tetragonal Au1 In3 Zr12 (P4/mmm)
functional: DFT (r2SCAN)
interband contribution to ε_2 at 3 eV: 14
interband contribution to ε_2 at 5 eV: 6.1

tetragonal Bi1 Nd2 O2 (I4/mmm)
functional: DFT (r2SCAN)
interband contribution to ε_2 at 3 eV: 1.7
interband contribution to ε_2 at 5 eV: 9.8

tetragonal In5 Ni2 Zr1 (I4/mmm)
functional: DFT (r2SCAN)
interband contribution to ε_2 at 0.5 eV: 32
interband contribution to ε_2 at 0.75 eV: 29
interband contribution to ε_2 at 1 eV: 27
interband contribution to ε_2 at 1.25 eV: 26
interband contribution to ε_2 at 1.5 eV: 30
interband contribution to ε_2 at 2 eV: 25

Pd2AgBi2 (Immm)
functional: DFT (r2SCAN)
interband contribution to ε_2 at 0.5 eV: 62
interband contribution to ε_2 at 0.75 eV: 39
interband contribution to ε_2 at 1 eV: 35
interband contribution to ε_2 at 1.25 eV: 34
interband contribution to ε_2 at 1.5 eV: 31
interband contribution to ε_2 at 2 eV: 19

monoclinic Ag8 Al2 Mg1 (C2/m)
functional: DFT (r2SCAN)
interband contribution to ε_2 at 0.5 eV: 80
interband contribution to ε_2 at 0.75 eV: 44
interband contribution to ε_2 at 1 eV: 30
interband contribution to ε_2 at 1.25 eV: 20
interband contribution to ε_2 at 1.5 eV: 12
interband contribution to ε_2 at 2 eV: 8.6

Ca2Ru2As2N (C2/m)
functional: DFT (r2SCAN)
interband contribution to ε_2 at 0.5 eV: 33
interband contribution to ε_2 at 0.75 eV: 24
interband contribution to ε_2 at 1 eV: 20
interband contribution to ε_2 at 1.25 eV: 19
interband contribution to ε_2 at 1.5 eV: 21
interband contribution to ε_2 at 2 eV: 14

tetragonal ordered Au₃In₀.₇₅Al₀.₂₅ (P4/mmm)
functional: DFT (r2SCAN)
interband contribution to ε_2 at 3 eV: 7.0
interband contribution to ε_2 at 5 eV: 4.9

InGa2Sn4 (Cmmm)
functional: DFT (r2SCAN)
interband contribution to ε_2 at 3 eV: 7.6
interband contribution to ε_2 at 5 eV: 2.2

cubic Pt1 Sc1 Zn2 (Fm3̄m)
functional: DFT (r2SCAN)
interband contribution to ε_2 at 3 eV: 9.3
interband contribution to ε_2 at 5 eV: 14

rhombohedral Ga2 Ir1 Sr1 (R3̄m)
functional: DFT (r2SCAN)
interband contribution to ε_2 at 0.5 eV: 7.4
interband contribution to ε_2 at 0.75 eV: 20
interband contribution to ε_2 at 1 eV: 20
interband contribution to ε_2 at 1.25 eV: 32
interband contribution to ε_2 at 1.5 eV: 24
interband contribution to ε_2 at 2 eV: 11

tetragonal C2 Pa2 Rh1 (I4/mmm)
functional: DFT (r2SCAN)
interband contribution to ε_2 at 0.5 eV: 17
interband contribution to ε_2 at 0.75 eV: 20
interband contribution to ε_2 at 1 eV: 19
interband contribution to ε_2 at 1.25 eV: 18
interband contribution to ε_2 at 1.5 eV: 17
interband contribution to ε_2 at 2 eV: 19

Rh2ZrSi (Cmcm)
functional: DFT (r2SCAN)
interband contribution to ε_2 at 0.5 eV: 37
interband contribution to ε_2 at 0.75 eV: 34
interband contribution to ε_2 at 1 eV: 31
interband contribution to ε_2 at 1.25 eV: 31
interband contribution to ε_2 at 1.5 eV: 27
interband contribution to ε_2 at 2 eV: 25